{"compound": "Mg9InGa2", "space_group": "P4/mmm", "system": "Ge substituting for Ga, 1 in 8", "method": "PET-MAD-S 1.6 (machine-learned potential)", "energy of substitution [eV]": 0.0}
{"compound": "zinc-blende CdS", "space_group": "F-43m", "system": "Cr_Cd center, on 1 of 16 sublattice sites", "method": "PET-OMat-S+D3(BJ) (machine-learned potential)", "energy of substitution [eV]": 1.0}
{"compound": "Cd3Hg3Zn2Se8", "space_group": "Cmm2", "system": "Sb substituting for Se (next to 2 Cd, 1 Hg and 1 Zn), 1 in 16", "method": "DFT-HSE06", "remark": "doubtful: it includes the strain energy of another functional's geometry", "energy of substitution [eV]": 2.3}
{"compound": "Nb2Tl5S4Br9", "space_group": "C2/m", "system": "Cd_Tl center (6-fold site), on 1 of 10 sublattice sites", "method": "r²SCAN+SOC", "remark": "doubtful: it includes the strain energy of another functional's geometry", "energy of substitution [eV]": 1.2}
{"compound": "delafossite AgInO2", "space_group": "R-3m", "system": "Au substituting for In, 1 in 7", "method": "SevenNet-0+D3(BJ) (machine-learned potential)", "energy of substitution [eV]": 4.6}
{"compound": "WVS3Te", "space_group": "P3m1", "system": "As_S center (site 5 of 6), on 1 of 18 sublattice sites", "method": "rVV10", "energy of substitution [eV]": 1.4}
{"compound": "Cu4In3AlSe8", "space_group": "P1", "system": "Pb substituting for In (site 1 of 3), 1 in 6", "method": "DFT-r2SCAN", "energy of substitution [eV]": 1.2}
{"compound": "MnPd6Ni", "space_group": "P4/mmm", "system": "Ag_Pd center (next to 2 Mn, 2 Ni and 8 Pd), on 1 of 24 sublattice sites", "method": "DFT-PBEsol", "energy of substitution [eV]": 0.3}